{"compound": "C13H13NO2S", "space_group": "P-1", "method": "hybrid DFT (HSE06)", "calculated band gap [eV]": 3.61}
{"compound": "B4MnO7", "space_group": "Cmcm", "method": "GW (G0W0 from r2SCAN)", "calculated band gap [eV]": 7.93}
{"compound": "Ag2AsHSe4", "space_group": "P1", "method": "hybrid DFT (HSE06)", "calculated band gap [eV]": 1.39}
{"compound": "Ra3Fe2O6", "space_group": "I4/mmm", "method": "hybrid DFT (HSE06)", "calculated band gap [eV]": 2.95}
{"compound": "LaO4Pr2Se3Sm", "space_group": "Amm2", "method": "DFT (r2SCAN)", "remark": "4f levels left out", "calculated band gap [eV]": 1.77}
{"compound": "K2O12Te3V", "space_group": "R-3m", "method": "hybrid DFT (HSE06)", "calculated band gap [eV]": 2.64}
{"compound": "BrHg2N", "space_group": "P63/mmc", "method": "hybrid DFT (HSE06)", "calculated band gap [eV]": 2.15}
{"compound": "O3W", "space_group": "P212121", "method": "hybrid DFT (HSE06)", "calculated band gap [eV]": 3.11, "experiment": "O3W (P21/c): band gap 2.7 eV (indirect)"}
{"compound": "BaGeF6", "space_group": "R-3m", "method": "GW (G0W0 from r2SCAN)", "calculated band gap [eV]": 11.07}
{"compound": "NaCu2UCl8", "space_group": "P-1", "method": "hybrid DFT (HSE06)", "calculated band gap [eV]": 1.02}
{"compound": "I3OU", "space_group": "C2/m", "method": "r2SCAN+rVV10", "calculated band gap [eV]": 0.59}
{"compound": "GdH3NiO7S", "space_group": "Pnma", "method": "r2SCAN+U", "calculated band gap [eV]": 3.98}
{"compound": "C3H2N2O3", "space_group": "P21/c", "method": "hybrid DFT (HSE06)", "calculated band gap [eV]": 4.32}
{"compound": "FH3Mg2", "space_group": "Cmcm", "method": "DFT (r2SCAN)", "calculated band gap [eV]": 4.84}
{"compound": "AgCaSb", "space_group": "Pnma", "method": "hybrid DFT (HSE06)", "calculated band gap [eV]": 0.42}
{"compound": "F3InV", "space_group": "C2/m", "method": "hybrid DFT (HSE06)", "calculated band gap [eV]": 1.92}
{"compound": "CeLaO2S", "space_group": "P3m1", "method": "hybrid DFT (HSE06)", "calculated band gap [eV]": 2.68}
{"compound": "FrTl5F6", "space_group": "C2/m", "method": "hybrid DFT (HSE06)", "calculated band gap [eV]": 4.00}
{"compound": "Mg3SeTe2", "space_group": "Cc", "method": "GW (G0W0 from r2SCAN)", "calculated band gap [eV]": 4.05}
{"compound": "FrLi3S2", "space_group": "C2/m", "method": "hybrid DFT (HSE06)", "calculated band gap [eV]": 3.76}
{"compound": "Zr2PdPtGa2", "space_group": "P-6m2", "method": "DFT (r2SCAN)", "calculated band gap [eV]": 0.00}
{"compound": "F5Na2Rh", "space_group": "Cmcm", "method": "hybrid DFT (HSE06)", "calculated band gap [eV]": 2.92}
{"compound": "Ir4RhY5", "space_group": "P4/mmm", "method": "DFT (r2SCAN)", "calculated band gap [eV]": 0.00}
{"compound": "GeO2", "space_group": "R32", "method": "DFT (r2SCAN)", "calculated band gap [eV]": 4.17, "experiment": "GeO2 (rutile, P42/mnm): band gap 4.68 eV"}
{"compound": "CaS16Ti8", "space_group": "P-3m1", "method": "hybrid DFT (HSE06)", "calculated band gap [eV]": 0.00}
{"compound": "CrAmOS2", "space_group": "C2/m", "method": "hybrid DFT (HSE06)", "calculated band gap [eV]": 1.25}
{"compound": "K2La2PaS6", "space_group": "C2/m", "method": "hybrid DFT (HSE06)", "calculated band gap [eV]": 2.02}
{"compound": "C4H4CdN4O6", "space_group": "P21/c", "method": "hybrid DFT (HSE06)", "calculated band gap [eV]": 4.26}
{"compound": "Ga4LiMg", "space_group": "P-6m2", "method": "DFT (r2SCAN)", "calculated band gap [eV]": 0.00}
{"compound": "Ba2F6Mg", "space_group": "P21/c", "method": "hybrid DFT (HSE06)", "calculated band gap [eV]": 9.10}
{"compound": "KMo6S8", "space_group": "R-3", "method": "hybrid DFT (HSE06)", "calculated band gap [eV]": 0.00, "experiment": "band gap 0 eV (Chevrel, a metal, no gap)"}
{"compound": "Ag3MoBr8", "space_group": "C222", "method": "r2SCAN+U+rVV10", "calculated band gap [eV]": 0.00}